Computed values

crystal; system; functional; remark; ΔEB(Si 2p) relative to the same atom in the defect-free system [eV]
SiO2 on Si0.75Ge0.25(001) biaxially strained to the Si lattice constant; "Si atom (bonded to 4 O at 1.61 to 1.64 Å; 3.3 Å from the defect's centre; 3.0 Å into the amorphous SiO2 from the interface) at interstitial H (charge +1; 4.5 Å into the amorphous SiO2 from the interface) in a stack"; HSE06 ΔSCF; "atoms' shifts narrowly missed their lab check; one small model of the interface; the alloy is an ordered stand-in; the frozen core made Si's shifts 12% too large in test molecules"; 0.66